| Formula | Symmetry | Case | Method | Remark | ΔE_sub [eV] |
|---|---|---|---|---|---|
| Ac2PH2Br | P-3m1 | Te substituting for Br, 1 in 4 | PET-MAD-S 1.6 (machine-learned potential) | - | 0.9 |
| TaMnCoGa | F-43m | Ru substituting for Co, 1 in 8 | r²SCAN | - | -0.3 |
| SnSi2 | P2/m | Al substituting for Si (site 2 of 4), 1 in 16 | LDA | doubtful: it includes the strain energy of another functional's geometry | 0.0 |
| Nb3Te4 | P6_3/m, No. 176 | Nb-site Bi, substitution level 1/12 | rev-vdW-DF2 | doubtful: it includes the strain energy of another functional's geometry | 2.3 |
| V2Sc2O7 | C2/m, No. 12 | Sc-site Mn, substitution level 1/6 | mBEEF | doubtful: it includes the strain energy of another functional's geometry | 4.3 |
| Al3Ga5Sb8 | Cmm2, No. 35 | Sb-site As (next to 3 Al and 1 Ga), substitution level 1/16 | SevenNet-0 (machine-learned potential) | - | -0.5 |
| Ge5Si11 | Cm, No. 8 | Si-site Pb (site 11 of 11), substitution level 1/22 | PBEsol | - | 1.3 |
| ZrSiO4 | I4_1/amd, No. 141 | Si-site Ga, substitution level 1/6 | r²SCAN | - | 6.3 |
| Zn4HgCd3S8 | Pm, No. 6 | Zn-site Au (site 1 of 4), substitution level 1/8 | vdW-DF-cx | doubtful: it includes the strain energy of another functional's geometry | 2.7 |
| Ga4AuPd3Sr2 | P-4m2, No. 115 | Ga-site In (site 1 of 3), substitution level 1/16 | HSE06 | doubtful: it includes the strain energy of another functional's geometry | 0.2 |
| V2Mg3O8 | Cmce, No. 64 | Mg-site Pt (site 1 of 2), substitution level 1/6 | PBEsol | - | 6.9 |
| L10 IrNb | - | Ir-site Sn, substitution level 1/16 | HSE06 | doubtful: it includes the strain energy of another functional's geometry | 0.4 |
| Pd5SnP | P4/mmm | Ge substituting for Sn, 1 in 4 | MACE-MPA-0 (machine-learned potential) | - | 0.6 |
| NbWCo6 | P-6m2 | Fe substituting for Co (site 1 of 2), 1 in 18 | HSE06 | doubtful: it includes the strain energy of another functional's geometry | 0.7 |
| RuSrSi3 | I4mm, No. 107 | Si-site As (4-fold site), substitution level 1/27 | PBEsol | - | -0.1 |
| orthorhombic CaTiO3 | Pnma | Sr substituting for Ca, 1 in 8 | r²SCAN | - | 0.2 |